Calculated properties

Task: estimate the PBEsol result for SiGe3O8 (P-4) (+2.4% biaxial strain in the (001) plane, other dimensions held).
Answer: lowest q = 0 optical phonon frequency ν_opt (minus sign if imaginary) 39.22 1/cm

Task: estimate the MACE-MPA-0 (machine-learned potential) result for TiAu4 (I4/m) (+1.5% uniaxial strain along [100], other dimensions held).
Answer: lowest q = 0 optical phonon frequency ν_opt (minus sign if imaginary) 53.96 1/cm